With r²SCAN+rVV10, we obtain for the removal of one surface atom as Cu(g) on initially bare Cu(100), after adsorbing 1.0 H per nm² (1.01 nm² cell) (remark: not checked against measurements; an upper bound) a removal energy (at the easiest site found, with any ligands taken from the surface) of 4.65 eV.

Calculations on the cyclo[C(CC)CHCHCCHCH] surface species on ruthenium (10$\bar{1}$1) with rev-vdW-DF2 yield a shortest bond from adsorbate C to surface Ru of 2.04 Å and a longest C-C bond length within the adsorbate of 1.48 Å.